CSi₇ (C2/m)
functional: GFN1-xTB (tight binding)
calculated band gap: 0.00 eV

(0 0 1) Co₈Al surface (I4/mmm), 5.2 Å thick
functional: DFT-PBEsol
surface energy: 2.90 J/m2

MgV₄AlC₂ (P6̄m2), Pb atom occupying an Al lattice site (Pb_{Al}), 1-in-4 replacement
functional: r2SCAN+rVV10+SOC
substitution energy: 1.51 eV

Fe4Co3NiB4 (Amm2), neutral B vacancy, 36-atom cell
functional: DFT-PBEsol
density of states within about 0.4 eV of the Fermi level: 0.944 states/eV per atom
spin polarisation near the Fermi level: -27.71 %
net spin moment of the cell: 29.61 μB
largest spin moment on one atom: 1.974 μB

Y₆AuAg₅ (P2/m), Zn atom occupying an Au lattice site (Zn_{Au}), 1-in-4 replacement
functional: SOGGA
density of states within about 0.4 eV of the Fermi level: 0.789 states/eV per atom

Ti₅Rh₃ (P4/mmm), Ta atom occupying a Ti lattice site (Ta_{Ti}) (site 1 of 3), 1-in-20 replacement
functional: r2SCAN-L
remark: doubtful: it includes the strain energy of another functional's geometry
substitution energy: 1.05 eV

Hf₂NiSi₃ (Fmmm), Ge atom occupying a Si lattice site (Ge_{Si}) (site 1 of 2), 1-in-18 replacement
functional: N12
remark: doubtful: it includes the strain energy of another functional's geometry
substitution energy: 0.80 eV

(0 1 0) Ba₃Mg₂As₄ surface (C2/m), 9.1 Å thick
functional: DFT-r2SCAN
surface energy: 0.78 J/m2